fluorite-type purple gold, tin dopant on an aluminum site, sublattice concentration 1/16
functional: HSE06
remark: doubtful: it includes the strain energy of another functional's geometry
substitutional energy: 0.80 eV

Cr4Mo(100) (space group I4/m, tetragonal), d_slab = 6.5 Å
functional: LDA
WF: 4.69 eV

Sn2Si4CGe5 (space group R3, rhombohedral)
functional: vdW-DF-cx
density of states within about 0.4 eV of the Fermi energy: 0.149 states/eV per atom

Al2Ga2BAs5(11-20) (space group R3m, rhombohedral), d_slab = 7.8 Å
functional: r2SCAN
ionization potential: 5.35 eV

V2Nb3HfN6 (space group P3m1, trigonal), neutral vanadium vacancy (site 1 of 2), 48-atom simulation cell, with respect to the elemental phases
functional: LDA
remark: doubtful: it includes the strain energy of another functional's geometry
ΔE_f: 3.66 eV

In2PdIrBa(100) (space group P4/nmm, tetragonal), d_slab = 4.7 Å
functional: r2SCAN
remark: doubtful
density of states within about 0.2 eV of the Fermi energy: 0.487 states/eV per atom

zinc cyanamide(110) (space group I-42d, tetragonal), d_slab = 6.2 Å
functional: PBEsol
remark: doubtful: the cells may differ in a second way, such as a distortion that only some of them made, so their differences needn't come from the stated change
ionization potential: 6.23 eV

Al4Cr(001) (space group I4/m, tetragonal), d_slab = 10.3 Å
functional: PBEsol
remark: doubtful
density of states within about 0.2 eV of the Fermi energy: 0.607 states/eV per atom
spin polarisation near the Fermi level: 8.05 %
highest spin moment of any atom: 2.750 Bohr magnetons